DFT results

Sr2PdAu3Ge4 (C222); DFT (PBEsol); volume per atom 20.6 A^3/atom
Ge2Si3 (R3m), +3% biaxial strain in the (0001) plane; GFN1-xTB (tight binding) (remark: doubtful: the gap is so narrow that the bands may be inverted); effective mass of electrons 0.33 m_e
InAl5P2As4 (Pmm2), +2.4% biaxial strain in the (010) plane; GW (G0W0 from PBE); calculated bandgap 1.70 eV
cubic perovskite CaHfO3 (Pm-3m); PET-MAD-S 1.6 (machine-learned potential); volume per atom 13.6 A^3/atom
CoFe (R-3m); DFT (PBEsol); total magnetic moment per atom 2.01 μB per atom [measured: CoFe (Pm-3m): saturation moment per atom 2.5 μB (0 K)]
Sr3Zr3In2N2 (P-4m2), +1.2% biaxial strain in the (001) plane; DFT (PBEsol); mean density of states in a window of roughly ±0.2 eV centred on EF 0.603 states/eV per atom; elastic strain energy 3.095 meV atom⁻¹; average in-plane normal stress (+ tensile, − compressive) 1.830 GPa
Cd8SSeTe6 (Pmm2), +1% biaxial strain in the (100) plane, other dimensions held; DFT (PBE); calculated bandgap 0.38 eV
K4V5O12 (P-3m1); PBE+U; E_form -2.32 eV per atom
Li2PCl5 (I4/m); SevenNet-l3i5 (machine-learned potential); E_form -1.03 eV per atom
ZrWO5 (Pmn21), +2.4% biaxial strain in the (010) plane; vdW-DF-cx; hole eff. mass (directional harmonic avg.) 2.592 m_e
Ga3Se2S (Cm); PBE+D3(BJ); E_form -0.61 eV per atom
BiTaO4 (Cmmm); DFT (PBEsol); ρ 8.909 g/cc; average nearest-neighbor distance 2.040 Å; unit-cell parameter a 7.199 Å; lattice parameter b 7.304 Å; c-axis length 3.218 Å; mean distance between the bismuth site and the 6 closest atoms 2.334 Å [measured: BiTaO4 (phase not stated): density 9.149 g/cm³ (from XRD lattice parameters)]